DFT results

Q: What does PBEsol with a finer k-mesh on r2SCAN+rVV10 geometries give for the short-circuited TiN(111)/Pca2_1-HfO$_2$(001)/TiN(111) heterostructure with each electrode terminated by its Ti plane (8 cation planes thick, rock-salt TiN strained to fit the film, abrupt single-domain model, polarization counted from cubic fluorite, with 1/2 O removed and 1/2 F added for each outermost cation at its top interface) (remark: not checked against measurements)?
A: The excess energy of the P↑ state over the P↓ state is -0.21 J m⁻².